First-principles data

| Compound | Space group | System | Method | Formation energy [eV per atom] | lab value |
|---|---|---|---|---|---|
| Ca2C | Fm-3m | - | DFT (r2SCAN) | 0.23 | - |
| Ac2O2Se | P-3m1 | - | DFT (PBE) | -3.04 | - |
| Sr4MnO5 | R-3m | - | DFT (r2SCAN) | -2.69 | - |
| BeB2O4 | Cc | no spin | DFT (PBE) | -2.33 | - |
| 1T-TiTe2 | P-3m1 | - | DFT (PBE) | -0.70 | formation enthalpy -50.9 kcal/mol |
| Li2MgGeO4 | Imma | - | DFT (r2SCAN) | -2.30 | - |
| HgSc2O4 | C2/m | - | DFT (r2SCAN) | -2.87 | - |
| ordered K0.5Li0.5CaF3 | Pmc21 | - | DFT (r2SCAN) | -3.69 | - |
| NaBeF3 | P213 | - | DFT (r2SCAN) | -3.22 | - |
| TlErS2 | R-3m | - | r2SCAN+rVV10 | -1.74 | - |
| RbGd2MnO5 | P4/mbm | - | DFT (PBE) | -2.56 | - |
| KVB2O6 | Cm | - | DFT (r2SCAN) | -2.52 | - |
| ScF3 | P63/mmc | - | r2SCAN+rVV10 | -3.98 | ScF3 (Pm-3m): formation enthalpy -389.4 kcal/mol, or -4.222 eV/atom (298 K) |
| K2Sn2O3 | I213 | - | DFT (PBE) | -1.44 | - |
| AlGe2TaO6 | R3 | - | DFT (r2SCAN) | -2.33 | - |
| SrNi3Zn5 | Cmcm | treated as non-magnetic | r2SCAN+rVV10 | -0.13 | - |